DFT results

Calculations on the elementary step *SiF → *F + *Si on Mo(321) with rev-vdW-DF2 (remark: not checked against measurements) yield a reaction energy with each species adsorbed separately of -0.71 eV.

With RPBE//rev-vdW-DF2, we obtain for NH3* → NH2* + H* on acac-precovered Ru(0001) (1.9 acac/nm²) (1.59 nm² cell, acac: acetylacetonate) (remark: not checked against measurements) a reaction energy with each species adsorbed separately of 0.55 eV.

With r2SCAN+rVV10//rev-vdW-DF2, we obtain for the elementary step Rh(CH2CHCH2)3* + * → Rh(CH2CHCH2)2* + CH2CHCH2* on Rh(211) (remark: this method puts whole depositions too far uphill; the slab's lower magnetic state isn't used) a reaction energy with each species adsorbed separately of -1.36 eV.

Calculations on the reaction O-H* + MoCp2H2 → O-MoH(C5H5)2* + H2 (MoCp2H2 = bis(cyclopentadienyl)dihydridomolybdenum) at a full inhibitor layer of bis(dimethylamino)dimethylsilane (bound by SiMe2(NMe2)2 + H* → SiC4H12N* + C2H7N; 2.1 per nm²) on amorphous SiO2 with 4.1 OH per nm² (1.45 nm² cell) with rev-vdW-DF2//r2SCAN+rVV10 (remark: not checked against measurements; one patch of a glass that a learned potential made; the slab has a lower form) yield an adsorbed-product state energy with respect to the isolated reactants of 0.46 eV.

With r2SCAN+rVV10, we obtain for the reaction [C4H9O3P]H* + Ru(EtCp)2 → [C4H9O3P]Ru(EtCp)* + EtCpH (Ru(EtCp)2 = bis(ethylcyclopentadienyl)ruthenium) at a full inhibitor layer of butylphosphonic acid (bound by BuPO3H2 → PC4H10O3* + ½ H2; 5.4 per nm²), less one molecule per cell, on bare Cu(111) surface (1.48 nm² cell) (remark: not checked against measurements; the reference layer relaxed to a lower form) an adsorbed-product state energy with respect to the isolated reactants of 1.78 eV and an E(separated products) − E(separated reactants) of 2.82 eV.

Calculations on the reaction Si-O + HF → Si-F + H-O of one molecule with one Si-O bond in organosilicate glass (SiCOH) in porous form (methyl:Si = 2:3, cell formula Si27C18O45H54) (mean over 3 typical bonds) with PBE0-D3(BJ) on r2SCAN+rVV10 geometries (remark: the same calculation in r2SCAN+rVV10 missed its lab check on reaction energies; the glass is a bond-switching model) yield a reaction energy ΔE referenced to the isolated molecule and the bare glass, negative if favorable of -0.18 eV.

With RPBE//rev-vdW-DF2, we obtain for the dissociation of adsorbed SiH2N(CH3)2 into adsorbed N(CH3)2 and SiH2 on Si-terminated hexagonal MoSi2(10-11) (remark: not checked against measurements; the surface itself rearranges) a reaction energy with each species adsorbed separately of -0.15 eV.

With HSE06-D3(BJ)//r2SCAN+rVV10, we obtain for the etch step (*Si)GeI3 → *SiI + GeI2(g) (GeI2 leaving) on Si(111), with one H on each top Si atom (1.15 nm² cell) (remark: r2SCAN+rVV10 missed its lab check on desorption) a ΔE_rxn (to separated products) of 1.06 eV.

With RPBE//rev-vdW-DF2, we obtain for the formation of surface-bound Al(N(CH3)2)Cl and N(CH3)2 species from adsorbed Al(N(CH3)2)2Cl on the (110) face of NiAl terminated by aluminum and nickel (remark: this method puts whole depositions too far uphill) a reaction energy with each species adsorbed separately of 0.51 eV.

Calculations on the reaction Si2H6* → SiH3SiH2* + H* on Si-terminated CoSi2(111) precovered with 3.6 CO per nm² (1.12 nm² cell) with optB88-vdW//rev-vdW-DF2 (remark: not checked against measurements) yield a reaction energy with each species adsorbed separately of -0.43 eV.

With rev-vdW-DF2//r2SCAN+rVV10, we obtain for the reaction C3H9OSi* + H2 → C3H10OSi + H* at a full inhibitor layer of (dimethylamino)trimethylsilane (bound by SiMe3(NMe2) + H* → SiC3H9* + C2H7N; 2.7 per nm²) on amorphous MoO3 slab with a surface OH density of 4.1 per nm², modeling the native oxide on molybdenum (1.46 nm² cell) (remark: r2SCAN+rVV10 missed its lab check on layers' densities and losses; one patch of a glass that a learned potential made) an adsorbed-product state energy with respect to the isolated reactants of 0.83 eV, an E(separated products) − E(separated reactants) of 1.36 eV and a product desorption energy of 0.53 eV.

Calculations on Mo(HBr)(NH)Br2_ads → Mo(NH)Br2_ads + HBr_ads on Mo2N(001) (β phase, Mo/N surface termination) with optB88-vdW//rev-vdW-DF2 (remark: this method puts whole depositions too far uphill) yield a reaction energy with each species adsorbed separately of -0.16 eV.